DFT results

the (100) AgCu9 surface (C2/m, No. 12) (slab thickness = 8.1 Å) was studied in PET-MAD-S 1.6 (machine-learned potential), where its surface formation energy equals 1.84 J m⁻².